Computed values

According to PET-MAD-S 1.6 (machine-learned potential), Ag2SiSeTe2 in Cmc2_1 has a Hill-averaged shear modulus GH of 9.95 GPa, a Young's modulus (Voigt–Reuss–Hill average) of 27.52 GPa, a Poisson's ratio from the Hill-averaged bulk and shear moduli of 0.383, a polycrystalline P-wave velocity of 3.044 km/s, a S-wave velocity of the polycrystalline material of 1.327 km/s and a Debye characteristic temperature from elastic data of 146.4 K.
At the MACE-MPA-0 (machine-learned potential) level, MgHfAu4Zn2 in P4/mmm shows a Hill-averaged shear modulus GH of 25.40 GPa, a Young's modulus (Voigt–Reuss–Hill average) of 70.61 GPa, an elastic modulus C11 of 159.1 GPa, an elastic modulus C12 of 65.50 GPa, an elastic modulus C13 of 100.2 GPa and an elastic modulus C33 of 113.5 GPa.
According to rVV10, Sn3WS2Se3 in P3m1 has a Hill-averaged shear modulus GH of 15.67 GPa, a Young's modulus (Voigt–Reuss–Hill average) of 40.73 GPa, an elastic modulus C11 of 83.74 GPa, an elastic modulus C12 of 31.31 GPa, an elastic modulus C13 of 17.86 GPa and an elastic modulus C33 of 36.07 GPa.
According to PET-OMat-S (machine-learned potential), MnFe2Co3Si6 in C2/m has a Hill-averaged shear modulus GH of 78.22 GPa, a Young's modulus (Voigt–Reuss–Hill average) of 209.6 GPa, an ω_max(Γ) of the simulation cell of 384.8 cm⁻¹, a mixing energy relative to MnCoSi2 and FeCoSi2 in the P4/mmm structure of -6.346 meV per atom, a Poisson's ratio from the Hill-averaged bulk and shear moduli of 0.340 and a polycrystalline P-wave velocity of 6.963 km/s.
At the MACE-MPA-0 (machine-learned potential) level, Zr2As2O in C2/m shows a Hill-averaged shear modulus GH of 37.39 GPa, a Young's modulus (Voigt–Reuss–Hill average) of 93.92 GPa, a Poisson's ratio from the Hill-averaged bulk and shear moduli of 0.256, a polycrystalline P-wave velocity of 4.458 km/s, a S-wave velocity of the polycrystalline material of 2.553 km/s and a Debye characteristic temperature from elastic data of 310.3 K.
At the GGA-PBEsol level, NaLa2AgTe4 in P2/m shows a Hill-averaged shear modulus GH of 14.33 GPa, a Young's modulus (Voigt–Reuss–Hill average) of 38.41 GPa, a Poisson's ratio from the Hill-averaged bulk and shear moduli of 0.340, a polycrystalline P-wave velocity of 3.118 km/s and a S-wave velocity of the polycrystalline material of 1.535 km/s.
According to r²SCAN, SbInTe2 in R-3m has a Hill-averaged shear modulus GH of 23.32 GPa, a Young's modulus (Voigt–Reuss–Hill average) of 57.48 GPa, an elastic modulus C11 of 70.53 GPa, an elastic modulus C12 of 18.58 GPa, an elastic modulus C13 of 25.70 GPa and an elastic modulus C33 of 45.25 GPa.
According to PET-OMAD-S (machine-learned potential), Ta2GaC in R3m has a Hill-averaged shear modulus GH of 105.9 GPa, a Young's modulus (Voigt–Reuss–Hill average) of 268.7 GPa, an elastic modulus C11 of 321.2 GPa, an elastic modulus C12 of 111.6 GPa, an elastic modulus C13 of 141.6 GPa and an elastic modulus C33 of 308.0 GPa.
According to GGA-PBEsol, YAlO3 in P63cm has a Hill-averaged shear modulus GH of 89.43 GPa, a Young's modulus (Voigt–Reuss–Hill average) of 229.5 GPa, an elastic modulus C11 of 246.2 GPa, an elastic modulus C12 of 110.4 GPa, an elastic modulus C13 of 142.3 GPa and an elastic modulus C33 of 341.7 GPa.
At the Stillinger-Weber (force field) level, Zn3Se2Te in P3m1 shows a Hill-averaged shear modulus GH of 32.38 GPa, a Young's modulus (Voigt–Reuss–Hill average) of 85.23 GPa, an elastic modulus C11 of 141.8 GPa, an elastic modulus C12 of 64.48 GPa, an elastic modulus C13 of 46.72 GPa and an elastic modulus C33 of 107.7 GPa.
According to GGA-PBEsol, Ga4Se2Te3S in P1 has a Hill-averaged shear modulus GH of 18.52 GPa, a Young's modulus (Voigt–Reuss–Hill average) of 45.70 GPa, an ω_max(Γ) of the simulation cell of 301.5 cm⁻¹, a mixing energy relative to Ga2SeTe2 and Ga2SeS2 in the Imm2 structure of 15.83 meV per atom, a Poisson's ratio from the Hill-averaged bulk and shear moduli of 0.233 and a polycrystalline P-wave velocity of 3.204 km/s.
According to SevenNet-l3i5 (machine-learned potential), Ni2InAuSn2 in P-4m2 has a Hill-averaged shear modulus GH of 20.36 GPa, a Young's modulus (Voigt–Reuss–Hill average) of 56.94 GPa, an elastic modulus C11 of 118.2 GPa, an elastic modulus C12 of 79.44 GPa, an elastic modulus C13 of 77.67 GPa and an elastic modulus C33 of 136.5 GPa.
According to SevenNet-l3i5 (machine-learned potential), Cu2MgGeS2Te2 in Fmm2 has a Hill-averaged shear modulus GH of 16.82 GPa, a Young's modulus (Voigt–Reuss–Hill average) of 45.97 GPa, a Poisson's ratio from the Hill-averaged bulk and shear moduli of 0.367, a polycrystalline P-wave velocity of 4.134 km/s, a S-wave velocity of the polycrystalline material of 1.896 km/s and a Debye characteristic temperature from elastic data of 220.2 K.
According to PET-OMAD-S+D3(BJ) (machine-learned potential), BeHgZn2S4 in R3m has a Hill-averaged shear modulus GH of 29.12 GPa, a Young's modulus (Voigt–Reuss–Hill average) of 77.68 GPa, an elastic modulus C11 of 114.4 GPa, an elastic modulus C12 of 52.59 GPa, an elastic modulus C13 of 53.17 GPa and an elastic modulus C33 of 163.8 GPa.
According to PET-MAD-S 1.6 (machine-learned potential), BeZn3Hg2S5Se in Cm has a Hill-averaged shear modulus GH of 26.40 GPa, a Young's modulus (Voigt–Reuss–Hill average) of 69.89 GPa, a Poisson's ratio from the Hill-averaged bulk and shear moduli of 0.323, a polycrystalline P-wave velocity of 4.270 km/s, a S-wave velocity of the polycrystalline material of 2.182 km/s and a Debye characteristic temperature from elastic data of 263.4 K.
According to PET-OMAD-S (machine-learned potential), BeZnSn2As4 in I-42m has a Hill-averaged shear modulus GH of 32.66 GPa, a Young's modulus (Voigt–Reuss–Hill average) of 83.09 GPa, an elastic modulus C11 of 92.07 GPa, an elastic modulus C12 of 45.22 GPa, an elastic modulus C13 of 46.61 GPa and an elastic modulus C33 of 85.90 GPa.
According to MACE-MPA-0 (machine-learned potential), Os2AlInO8 in P-1 has a Hill-averaged shear modulus GH of 77.55 GPa, a Young's modulus (Voigt–Reuss–Hill average) of 204.4 GPa, an ω_max(Γ) of the simulation cell of 670.3 cm⁻¹, a mixing energy relative to OsAlO4 and OsInO4 in the P21/c structure of 27.86 meV per atom, a Poisson's ratio from the Hill-averaged bulk and shear moduli of 0.318 and a polycrystalline P-wave velocity of 5.994 km/s.
According to PET-MAD-S 1.6 (machine-learned potential), TiVC in I-42d has a Hill-averaged shear modulus GH of 98.40 GPa, a Young's modulus (Voigt–Reuss–Hill average) of 255.2 GPa, an elastic modulus C11 of 401.0 GPa, an elastic modulus C12 of 76.15 GPa, an elastic modulus C13 of 136.7 GPa and an elastic modulus C33 of 384.9 GPa.
According to LDA, In3Al2P2Sb3 in R3m has a Hill-averaged shear modulus GH of 28.79 GPa, a Young's modulus (Voigt–Reuss–Hill average) of 74.13 GPa, an elastic modulus C11 of 101.0 GPa, an elastic modulus C12 of 40.10 GPa, an elastic modulus C13 of 32.48 GPa and an elastic modulus C33 of 110.8 GPa.
At the GGA-PBEsol level, TiSiO4 in I-4m2 shows a Hill-averaged shear modulus GH of 94.51 GPa, a Young's modulus (Voigt–Reuss–Hill average) of 247.8 GPa, an elastic modulus C11 of 392.1 GPa, an elastic modulus C12 of 128.2 GPa and an elastic modulus C13 of 155.3 GPa.
According to PET-MAD-S 1.6 (machine-learned potential), CsLiZnF6 in P312 has a Hill-averaged shear modulus GH of 10.06 GPa, a Young's modulus (Voigt–Reuss–Hill average) of 26.27 GPa, an elastic modulus C11 of 39.22 GPa, an elastic modulus C12 of 18.31 GPa, an elastic modulus C13 of 13.64 GPa and an elastic modulus C33 of 33.91 GPa.
According to GGA-PBEsol, InP in P4_2/mnm has a Hill-averaged shear modulus GH of 21.18 GPa, a Young's modulus (Voigt–Reuss–Hill average) of 56.96 GPa, an elastic modulus C11 of 75.34 GPa, an elastic modulus C12 of 55.92 GPa and an elastic modulus C13 of 43.37 GPa. Experimentally, InP (F-43m) has a shear modulus of 33 GPa and a Young's modulus of 86 GPa.
At the GGA-PBEsol level, BeAg2IBr3 in Cm shows a Hill-averaged shear modulus GH of 5.32 GPa, a Young's modulus (Voigt–Reuss–Hill average) of 14.59 GPa, an ω_max(Γ) of the simulation cell of 487.9 cm⁻¹, a mixing energy relative to BeAg2I4 and BeAg2Br4 in the I-42m structure of -0.949 meV per atom, a Poisson's ratio from the Hill-averaged bulk and shear moduli of 0.372 and a polycrystalline P-wave velocity of 2.341 km/s.
According to PET-MAD-S 1.6 (machine-learned potential), Pt4Ta3Nb in I4/mmm has a Hill-averaged shear modulus GH of 115.2 GPa, a Young's modulus (Voigt–Reuss–Hill average) of 296.1 GPa, an elastic modulus C11 of 422.1 GPa, an elastic modulus C12 of 97.21 GPa, an elastic modulus C13 of 155.7 GPa and an elastic modulus C33 of 416.7 GPa.
According to PET-MAD-S 1.6 (machine-learned potential), In2AlP2As in P3m1 has a Hill-averaged shear modulus GH of 32.27 GPa, a Young's modulus (Voigt–Reuss–Hill average) of 83.17 GPa, an elastic modulus C11 of 115.8 GPa, an elastic modulus C12 of 44.56 GPa, an elastic modulus C13 of 36.19 GPa and an elastic modulus C33 of 125.3 GPa.
According to PET-OMat-S (machine-learned potential), CsNaLi2Te2 in P4mm has a Hill-averaged shear modulus GH of 7.57 GPa, a Young's modulus (Voigt–Reuss–Hill average) of 19.42 GPa, an elastic modulus C11 of 35.34 GPa, an elastic modulus C12 of 2.32 GPa, an elastic modulus C13 of 9.53 GPa and an elastic modulus C33 of 21.64 GPa.
According to PET-OMAD-S (machine-learned potential), YRu6P4 in P-6m2 has a Hill-averaged shear modulus GH of 101.4 GPa, a Young's modulus (Voigt–Reuss–Hill average) of 266.1 GPa, an elastic modulus C11 of 397.6 GPa, an elastic modulus C12 of 146.8 GPa, an elastic modulus C13 of 178.9 GPa and an elastic modulus C33 of 321.8 GPa.
According to PET-OMAD-S+D3(BJ) (machine-learned potential), MgZn3S2Te2 in R3m has a Hill-averaged shear modulus GH of 18.16 GPa, a Young's modulus (Voigt–Reuss–Hill average) of 49.31 GPa, an elastic modulus C11 of 89.80 GPa, an elastic modulus C12 of 40.67 GPa, an elastic modulus C13 of 36.48 GPa and an elastic modulus C33 of 115.5 GPa.
According to PET-OMAD-S (machine-learned potential), CaS2 in I4/mcm has a Hill-averaged shear modulus GH of 39.35 GPa, a Young's modulus (Voigt–Reuss–Hill average) of 96.12 GPa, an elastic modulus C11 of 101.3 GPa, an elastic modulus C12 of 57.31 GPa, an elastic modulus C13 of 24.49 GPa and an elastic modulus C33 of 105.2 GPa.
According to PET-OMat-S (machine-learned potential), WRu3Si2 in P4/mmm has a Hill-averaged shear modulus GH of 124.7 GPa, a Young's modulus (Voigt–Reuss–Hill average) of 323.3 GPa, an elastic modulus C11 of 483.9 GPa, an elastic modulus C12 of 124.2 GPa, an elastic modulus C13 of 186.0 GPa and an elastic modulus C33 of 421.3 GPa.
At the PET-OMat-S+D3(BJ) (machine-learned potential) level, Sb3AlSe2S2Te2 in Cm shows a Hill-averaged shear modulus GH of 17.77 GPa, a Young's modulus (Voigt–Reuss–Hill average) of 43.86 GPa and a Poisson's ratio from the Hill-averaged bulk and shear moduli of 0.234.
According to MACE-MPA-0 (machine-learned potential), Cd2Mg3SSe4 in R3m has a Hill-averaged shear modulus GH of 16.31 GPa, a Young's modulus (Voigt–Reuss–Hill average) of 43.73 GPa, an elastic modulus C11 of 73.61 GPa, an elastic modulus C12 of 35.50 GPa, an elastic modulus C13 of 29.25 GPa and an elastic modulus C33 of 75.73 GPa.